When CB electrons in BaMg₂Si₂O₇ (space group C2/c, monoclinic) is calculated with HSE06 with spin–orbit coupling, the Seebeck coefficient at 600 K and a carrier concentration of 1e+18 cm⁻³ is -474 μV/K, the Seebeck coefficient at 600 K and a carrier concentration of 1e+19 cm⁻³ is -280 μV/K and the Seebeck coefficient at 600 K and a carrier concentration of 1e+20 cm⁻³ is -111 μV/K.
We ran HSE06 with spin–orbit coupling on holes in alpha-vanadium pentoxide (space group Pmmn, orthorhombic) and found that its Seebeck coefficient at 600 K and a carrier concentration of 1e+18 cm⁻³ is 785 μV/K, its Seebeck coefficient at 600 K and a carrier concentration of 1e+19 cm⁻³ is 587 μV/K, its Seebeck coefficient at 600 K and a carrier concentration of 1e+20 cm⁻³ is 389 μV/K and its Seebeck coefficient at 600 K and a carrier concentration of 1e+21 cm⁻³ is 201 μV/K.